compound  symmetry  system  measured  theory  remark  result
CoP2(010) surface  P2_1/c, No. 14  5.5 Å thick film  -  r2SCAN+rVV10  -  ionization energy 5.41 eV
In3NP2(11-20) surface  P3m1, No. 156  5.9 Å thick film  -  DFT (r2SCAN)  -  surface formation energy 0.68 J m⁻²
BaMg2(10-10) surface  P6_3/mmc, No. 194  11.4 Å thick film  -  DFT (PBEsol)  -  density of states within about 0.2 eV of the Fermi energy 0.974 states/eV per atom
BiSbSe2I2  Pmc21  sheet, 2 layers  -  HSE06@PBE  -  CBM depth below vacuum 4.43 eV
ordered InSb0.75As0.25  P-43m, No. 215  neutral Sb-on-As antisite, 32-atom supercell, referenced to the pure elements  -  DFT-LDA  doubtful: it includes the strain energy of another functional's geometry  formation energy -0.08 eV
Nb3MoCN2  I4mm, No. 107  neutral Nb vacancy defect (5-fold site), 35-atom supercell, referenced to the pure elements  -  DFT-LDA  doubtful: it includes the strain energy of another functional's geometry  formation energy 3.32 eV
HfZr2N3  P-3m1, No. 164  -  -  PET-OMat-S (machine-learned potential)  -  Hill shear modulus 131.9 GPa; E_VRH 334.6 GPa; elastic stiffness constant C11 408.0 GPa; elastic stiffness constant C12 144.1 GPa; elastic stiffness constant C13 172.1 GPa; elastic stiffness constant C33 372.9 GPa
ordered WS1.5Se0.5  Cm, No. 8  -  -  PBE+D3(BJ)  -  mean spacing of neighbouring layers 6.147 Å
ordered W0.5Mo0.5N  P6_3/mmc, No. 194  neutral W vacancy defect, +0.75% biaxial strain in the (0001) plane of the ordered structure, 32-atom supercell, referenced to the pure elements  -  optB88-vdW  doubtful: it includes the strain energy of another functional's geometry  formation energy -0.81 eV
chalcopyrite MgSiN2  -  -  -  SCAN  doubtful: it includes the strain energy of another functional's geometry  ΔE_f -1.40 eV/atom
LiAgIn2S4  C2, No. 5  -  -  HSE06@PBE  -  calculated bandgap 2.33 eV
Nb6O3SiC2  C2, No. 5  -  -  DFT (PBE)  doubtful: it includes the strain energy of another functional's geometry  mixing enthalpy with respect to Imm2 Nb2OC and Imm2 Nb2OSi 119.2 meV atom⁻¹
jacutingaite (Pt2HgSe3)  -  Li-on-Pt substitution (4-fold site), 1/12 substitution  -  DFT-LDA  -  substitutional energy 0.20 eV
Ni3Cd2Sn2  C2/m, No. 12  -  -  DFT-LDA  -  density of states within about 0.4 eV of the Fermi energy 0.599 states/eV per atom
luzonite AlGa3As4  P-43m  -  Ga0.75Al0.25As (alloy, F-43m): band gap = 1.81 eV (film, 300 K, direct, reflectivity)  HSEsol  -  calculated bandgap 1.30 eV
Rh3Si2  P-3m1  (0001) surface, 10.1 Å film  -  revPBE  -  calculated bandgap 0.00 eV